{"formula": "Fe2PCl", "sg": "P4mm, no. 99", "case": "atomically thin sheet, 4 ML", "xc": "rev-vdW-DF2", "mean distance to the nearest neighbour [Å]": 2.317, "height between the outermost atoms [Å]": 20.32, "mean spacing of the layers [Å]": 5.702}
{"formula": "rocksalt hafnium(III) nitride", "sg": "Fm-3m, no. 225", "case": "(001) face, film thickness 6.8 Å", "xc": "DFT (PBEsol)", "mean distance to the nearest neighbour [Å]": 2.190, "distance between the film's outermost nuclei [Å]": 4.680, "shortest distance between two atoms [Å]": 2.122}
{"formula": "LaPd2Ge2", "sg": "I4/mmm, no. 139", "case": "(100) face, film thickness 8.7 Å", "xc": "DFT (PBEsol)", "mean distance to the nearest neighbour [Å]": 2.599, "distance between the film's outermost nuclei [Å]": 6.841, "shortest distance between two atoms [Å]": 2.462}
{"formula": "Ge5C", "sg": "Imm2, no. 44", "case": "(100) face, film thickness 3.8 Å", "xc": "DFT (PBE)", "mean distance to the nearest neighbour [Å]": 2.093, "distance between the film's outermost nuclei [Å]": 3.044, "shortest distance between two atoms [Å]": 1.907}
{"formula": "IrNiSi2", "sg": "Pmm2, no. 25", "case": "(110) face, film thickness 4.5 Å", "xc": "DFT (PBEsol)", "mean distance to the nearest neighbour [Å]": 2.328, "distance between the film's outermost nuclei [Å]": 2.490, "shortest distance between two atoms [Å]": 2.295}
{"formula": "AlNbO4", "sg": "Cmmm", "case": "(010) surface, 9.9 Å film", "xc": "DFT (PBE)", "mean distance to the nearest neighbour [Å]": 1.919, "distance between the film's outermost nuclei [Å]": 9.112, "shortest distance between two atoms [Å]": 1.868}
{"formula": "In2GaP3", "sg": "I-4m2", "case": "(100) surface, 10.1 Å film", "xc": "DFT (PBEsol)", "mean distance to the nearest neighbour [Å]": 2.442, "distance between the film's outermost nuclei [Å]": 8.685, "shortest distance between two atoms [Å]": 2.332}
{"formula": "LaAu2", "sg": "P6/mmm, no. 191", "case": "(10-11) face, film thickness 13.5 Å", "xc": "DFT (r2SCAN)", "mean distance to the nearest neighbour [Å]": 2.884, "distance between the film's outermost nuclei [Å]": 11.51, "shortest distance between two atoms [Å]": 2.743}
{"formula": "C49 titanium disilicide", "case": "(001) face, film thickness 8.9 Å", "xc": "DFT (PBEsol)", "mean distance to the nearest neighbour [Å]": 2.465, "distance between the film's outermost nuclei [Å]": 7.339, "shortest distance between two atoms [Å]": 2.367}
{"formula": "AgAl3", "sg": "C2/m, no. 12", "case": "(010) face, film thickness 8.9 Å", "xc": "DFT (PBE)", "mean distance to the nearest neighbour [Å]": 2.745, "distance between the film's outermost nuclei [Å]": 7.141, "shortest distance between two atoms [Å]": 2.712}
{"formula": "NaTl-type LiCd", "sg": "Fd-3m, no. 227", "case": "(111) face, film thickness 11.6 Å", "xc": "DFT (PBE)", "mean distance to the nearest neighbour [Å]": 2.839, "distance between the film's outermost nuclei [Å]": 10.35, "shortest distance between two atoms [Å]": 2.775}
{"formula": "B2 caesium iodide", "case": "(110) face, film thickness 9.6 Å", "xc": "DFT (PBEsol)", "mean distance to the nearest neighbour [Å]": 3.875, "distance between the film's outermost nuclei [Å]": 6.364, "shortest distance between two atoms [Å]": 3.849}
{"formula": "CoNiAl2", "sg": "P4/mmm, no. 123", "case": "(110) face, film thickness 4.0 Å", "xc": "DFT (PBEsol)", "mean distance to the nearest neighbour [Å]": 2.455, "distance between the film's outermost nuclei [Å]": 2.188, "shortest distance between two atoms [Å]": 2.452}
{"formula": "VOCl", "sg": "Pmmn", "case": "sheet, 2 layers", "xc": "PBE+D3(BJ)", "mean distance to the nearest neighbour [Å]": 2.082, "height between the outermost atoms [Å]": 13.03, "mean spacing of the layers [Å]": 7.847}
{"formula": "α-cristobalite germanium(IV) oxide", "case": "(001) face, film thickness 9.0 Å", "xc": "DFT (PBEsol)", "mean distance to the nearest neighbour [Å]": 1.722, "distance between the film's outermost nuclei [Å]": 8.412, "shortest distance between two atoms [Å]": 1.629}
{"formula": "K4SeTe", "sg": "R-3m", "case": "(11-20) surface, 8.3 Å film", "xc": "DFT (PBEsol)", "mean distance to the nearest neighbour [Å]": 3.259, "distance between the film's outermost nuclei [Å]": 5.637, "shortest distance between two atoms [Å]": 3.190}